Calculated properties

We ran HSE06 on r2SCAN geometries on an O atom (bonded to 2 In and 2 Zn; 2.86 Å from the defect) at an O vacancy with one H 2.1 Å away (charge -1; as H on metal; the missing O was bonded to 2 In, 1 Ga and 1 Zn; the metals nearest to the vacant site are In at 1.3 Å, In at 2.1 Å, Ga at 2.3 Å, Zn at 2.7 Å and Ga at 3.4 Å) in amorphous phase of InGaZnO4 (3 K/ps quench) (remark: such values missed their lab check; a learned potential made the glass; metals trap two of the electrons, and in HSE06 such forms are almost never as stable as charge +1) and found that its ¹⁷O quadrupolar coupling constant C_Q is 3.31 MHz. When an O atom (bonded to 2 In and 2 Ga; 2.73 Å from the defect) at an O vacancy with two H 2.2 and 4.7 Å away (charge +2; as one H on metal and a hydroxyl; the missing O was bonded to 2 In, 1 Ga and 1 Zn; the metals nearest to the vacant site are Zn at 2.0 Å, Ga at 2.1 Å, In at 2.5 Å, In at 2.9 Å and Ga at 3.2 Å) in In-Ga-Zn oxide (amorphous, 1:2:1 metal atomic ratio) is calculated with HSE06 on r2SCAN geometries (remark: such values missed their lab check; a learned potential made the glass), the ¹⁷O quadrupolar coupling constant C_Q is -2.63 MHz. When an O atom (bonded to 2 Ga and 1 Zn at 1.83 to 2.00 Å) (the higher in coupling of 2 such) in amorphous Ga-Zn oxide (Ga:Zn = 1:2) (defect-free, quenched sample 4) is calculated with HSE06 on r2SCAN geometries (remark: such values missed their lab check; a learned potential made the glass), the ¹⁷O quadrupolar coupling constant C_Q is 5.57 MHz. We ran HSE06 on r2SCAN geometries on an O atom (of a hydroxyl; neighbours Zn at 1.99 Å (which has 4 O), In at 2.15 Å (5 O), Zn at 2.32 Å (5 O); H at 0.987 Å; 0.99 Å from the defect) at interstitial H (charge +1; as a hydroxyl; nearest metals Zn at 2.3 Å, Zn at 2.4 Å, In at 2.7 Å, Zn at 2.9 Å and In at 2.9 Å) in a-InZnO (In:Zn = 2:1) (remark: such values missed their lab check; a learned potential made the glass) and found that its ¹⁷O quadrupolar coupling constant C_Q is -3.99 MHz and its asymmetry parameter of the nuclear quadrupole interaction is 0.71. We ran HSE06 on r2SCAN geometries on an O atom (bonded to 2 In, 1 Ga and 1 Zn at 1.92 to 2.19 Å) in amorphous In-Ga-Zn oxide (In:Ga:Zn = 2:1:3) (defect-free, quenched sample 3) (remark: such values missed their lab check; a learned potential made the glass) and found that its ¹⁷O quadrupolar coupling constant C_Q is 1.12 MHz. We ran HSE06 on r2SCAN geometries on an O atom (bonded to 1 Ga and 2 Zn; 2.85 Å from the defect) at an O vacancy (charge 0; the missing O was bonded to 3 Ga; nearest metals Ga at 1.4 Å, Ga at 1.5 Å, Ga at 2.8 Å, Ga at 3.4 Å and Ga at 3.6 Å) in a-GaZnO (Ga:Zn = 2:1) (remark: such values missed their lab check; a learned potential made the glass; includes a lasting rearrangement of the glass; the sign means little, as η is near 1) and found that its ¹⁷O quadrupolar coupling constant C_Q is -3.93 MHz. We ran r2SCAN meta-GGA on an O atom (bonded to 4 Zn; 2.97 Å from the defect) at an O vacancy (charge +2; the missing O was bonded to 1 In and 3 Zn; nearest metals Zn at 2.2 Å, Zn at 2.4 Å, Zn at 2.4 Å, In at 2.6 Å and Zn at 3.1 Å) in a-InZnO (In:Zn = 1:3) (remark: such values missed their lab check; a learned potential made the glass; the sign means little, as η is near 1) and found that its ¹⁷O quadrupolar coupling constant C_Q is -1.32 MHz and its asymmetry parameter of the nuclear quadrupole interaction is 0.90. We ran r2SCAN meta-GGA on an O atom (bonded to 2 In, 1 Ga and 1 Zn; 3.75 Å from the defect) at an O vacancy (charge 0; the missing O was bonded to 2 In, 1 Ga and 1 Zn; nearest metals Ga at 2.2 Å, Zn at 2.2 Å, In at 2.3 Å, In at 2.6 Å and In at 3.0 Å) in amorphous In-Ga-Zn oxide (In:Ga:Zn = 2:1:1) (remark: such values missed their lab check; a learned potential made the glass; includes a lasting rearrangement of the glass) and found that its ¹⁷O quadrupolar coupling constant C_Q is -2.08 MHz and its asymmetry parameter of the nuclear quadrupole interaction is 0.76. When an O atom (bonded to 3 In and 1 Zn; to 3 In and 2 Zn without the defect; 2.86 Å from the defect) at an O vacancy holding one H (charge -1; as H on metal; the missing O was bonded to 3 In and 2 Zn; nearest metals In at 1.8 Å, Zn at 2.1 Å, In at 2.3 Å, In at 2.8 Å and Zn at 2.9 Å) in a-InZnO (In:Zn = 1:2) is calculated with LAK on r2SCAN geometries (remark: such values missed their lab check; a learned potential made the glass; it may ionize in a larger cell; metals trap two of the electrons, and in HSE06 such forms are almost never as stable as charge +1), the ¹⁷O quadrupolar coupling constant C_Q is 1.70 MHz. We ran r2SCAN meta-GGA on an O atom (bonded to 3 Ga; 3.65 Å from the defect) at an O vacancy (charge +2; the missing O was bonded to 1 In and 2 Ga; nearest metals Ga at 1.7 Å, Ga at 2.3 Å, In at 2.5 Å, Ga at 3.0 Å and Ga at 3.2 Å) in amorphous In-Ga oxide (In:Ga = 1:5) (remark: such values missed their lab check; a learned potential made the glass) and found that its ¹⁷O quadrupolar coupling constant C_Q is 6.07 MHz and its asymmetry parameter of the nuclear quadrupole interaction is 0.29. We ran r2SCAN meta-GGA on an O atom (bonded to 3 In and 1 Ga at 2.12 to 2.20 Å) in a-InGaO (In:Ga = 1:2) (no defects, quench #5) (remark: such values missed their lab check; a learned potential made the glass) and found that its ¹⁷O quadrupolar coupling constant C_Q is 2.25 MHz and its asymmetry parameter of the nuclear quadrupole interaction is 0.87. We ran LAK on r2SCAN geometries on an O atom (bonded to 3 In; 3.79 Å from the defect) at interstitial H (charge -1; as a hydroxyl; nearest metals In at 2.5 Å, In at 2.6 Å, In at 2.8 Å, In at 2.8 Å and In at 3.0 Å) in amorphous In2O3 (remark: such values missed their lab check; a learned potential made the glass; it may ionize in a larger cell; metals trap two of the electrons, and in HSE06 such forms are almost never as stable as charge +1; includes a lasting rearrangement of the glass) and found that its ¹⁷O quadrupolar coupling constant C_Q is 2.99 MHz. We ran r2SCAN meta-GGA on an O atom (bonded to 4 Zn at 1.90 to 2.03 Å) in amorphous Ga-Zn oxide (Ga:Zn = 1:5) (defect-free, quenched sample 4) (remark: such values missed their lab check; a learned potential made the glass) and found that its ¹⁷O quadrupolar coupling constant C_Q is 2.34 MHz and its asymmetry parameter of the nuclear quadrupole interaction is 0.38. When an O atom (bonded to 4 In at 2.09 to 2.34 Å) in a-InGaO (In:Ga = 3:1) (no defects, quench #6) is calculated with r2SCAN meta-GGA (remark: such values missed their lab check; a learned potential made the glass), the ¹⁷O quadrupolar coupling constant C_Q is 2.76 MHz and the asymmetry parameter of the nuclear quadrupole interaction is 0.68. We ran r2SCAN meta-GGA on an O atom (bonded to 2 In and 1 Ga; 3.06 Å from the defect) at interstitial H (charge -1; as H on metal; nearest metals Ga at 1.6 Å, In at 2.3 Å, In at 2.9 Å, In at 3.5 Å and In at 3.6 Å) in a-InGaO (In:Ga = 2:1) (remark: such values missed their lab check; a learned potential made the glass; usually not the lowest form at this charge; includes a lasting rearrangement of the glass) and found that its ¹⁷O quadrupolar coupling constant C_Q is 5.51 MHz and its asymmetry parameter of the nuclear quadrupole interaction is 0.45. We ran HSE06 on r2SCAN geometries on an O atom (bonded to 3 In and 1 Zn at 1.97 to 2.31 Å) in amorphous In-Ga-Zn oxide (In:Ga:Zn = 4:1:1) (defect-free, quenched sample 5) (remark: such values missed their lab check; a learned potential made the glass) and found that its ¹⁷O quadrupolar coupling constant C_Q is -0.95 MHz. When an O atom (bonded to 2 Ga and 1 Zn; 2.63 Å from the defect) at an O vacancy (charge 0; the missing O was bonded to 2 Ga and 1 Zn; nearest metals Ga at 1.4 Å, Ga at 1.6 Å, Zn at 2.3 Å, Ga at 2.8 Å and Ga at 3.2 Å) in a-GaZnO (Ga:Zn = 5:1) is calculated with LAK on r2SCAN geometries (remark: such values missed their lab check; a learned potential made the glass), the ¹⁷O quadrupolar coupling constant C_Q is 5.52 MHz. We ran r2SCAN meta-GGA on an O atom (bonded to 1 In and 3 Ga; 2.65 Å from the defect) at an O vacancy holding one H (charge -1; as H on metal; the missing O was bonded to 3 In and 1 Ga; nearest metals Ga at 1.9 Å, In at 2.4 Å, In at 2.6 Å, In at 2.7 Å and In at 3.1 Å) in a-InGaO (In:Ga = 1:1) (remark: such values missed their lab check; a learned potential made the glass; it may ionize in a larger cell; metals trap two of the electrons, and in HSE06 such forms are almost never as stable as charge +1; includes a lasting rearrangement of the glass) and found that its ¹⁷O quadrupolar coupling constant C_Q is -1.58 MHz and its asymmetry parameter of the nuclear quadrupole interaction is 0.12. When an O atom (bonded to 1 Ga and 3 Zn; 3.94 Å from the defect) at interstitial H (charge -1; as a hydroxyl; nearest metals Ga at 2.4 Å, Zn at 2.5 Å, Zn at 2.5 Å, Ga at 2.8 Å and Ga at 3.0 Å) in a-GaZnO (Ga:Zn = 1:1) is calculated with HSE06 on r2SCAN geometries (remark: such values missed their lab check; a learned potential made the glass; metals trap two of the electrons), the ¹⁷O quadrupolar coupling constant C_Q is -1.79 MHz. We ran LAK on r2SCAN geometries on an O atom (bonded to 1 Ga and 2 Zn; 3.14 Å from the defect) at an O vacancy holding one H (charge +1; as H on metal; the missing O was bonded to 1 Ga and 3 Zn; nearest metals Ga at 1.8 Å, Zn at 2.0 Å, Zn at 2.3 Å, Zn at 2.8 Å and Ga at 3.4 Å) in In-Ga-Zn oxide (amorphous, 1:3:6 metal atomic ratio) (remark: such values missed their lab check; a learned potential made the glass) and found that its ¹⁷O quadrupolar coupling constant C_Q is 5.00 MHz. We ran HSE06 on r2SCAN geometries on an O atom (bonded to 3 In and 1 Ga; 3.94 Å from the defect) at interstitial H (charge -1; as a hydroxyl; nearest metals Ga at 2.4 Å, In at 2.8 Å, Zn at 2.9 Å, Zn at 3.0 Å and Ga at 3.6 Å) in In-Ga-Zn oxide (amorphous, 3:2:1 metal atomic ratio) (remark: such values missed their lab check; a learned potential made the glass; it may ionize in a larger cell; metals trap two of the electrons, and in HSE06 such forms are almost never as stable as charge +1; includes a lasting rearrangement of the glass) and found that its ¹⁷O quadrupolar coupling constant C_Q is -2.27 MHz. When an O atom (bonded to 3 In and 1 Zn; to 2 In and 1 Zn without the defect; 3.62 Å from the defect) at interstitial H (charge -1; as a hydroxyl; nearest metals In at 2.6 Å, In at 2.7 Å, Ga at 2.7 Å, In at 2.8 Å and In at 3.0 Å) in In-Ga-Zn oxide (amorphous, 2:1:2 metal atomic ratio) is calculated with LAK on r2SCAN geometries (remark: such values missed their lab check; a learned potential made the glass; it may ionize in a larger cell; metals trap two of the electrons, and in HSE06 such forms are almost never as stable as charge +1; includes a lasting rearrangement of the glass), the ¹⁷O quadrupolar coupling constant C_Q is -2.47 MHz. We ran r2SCAN meta-GGA on an O atom (bonded to 1 In and 2 Ga at 1.81 to 2.10 Å) in In-Ga-Zn oxide (amorphous, 1:4:1 metal atomic ratio) (no defects, quench #3) (remark: such values missed their lab check; a learned potential made the glass; the sign means little, as η is near 1) and found that its ¹⁷O quadrupolar coupling constant C_Q is 3.43 MHz and its asymmetry parameter of the nuclear quadrupole interaction is 1. We ran r2SCAN meta-GGA on an O atom (neighbours Zn at 1.97 Å (which has 4 O), Zn at 2.01 Å (4 O), Zn at 2.01 Å (4 O), Zn at 2.10 Å (4 O); 2.02 Å from the defect) at an O vacancy (charge +2; the missing O was bonded to 4 Zn; nearest metals Zn at 1.9 Å, Zn at 2.0 Å, Zn at 2.1 Å, Zn at 2.9 Å and Zn at 3.3 Å) in a-InZnO (In:Zn = 1:5) (remark: such values missed their lab check; a learned potential made the glass) and found that its ¹⁷O quadrupolar coupling constant C_Q is 1.84 MHz and its asymmetry parameter of the nuclear quadrupole interaction is 0.84.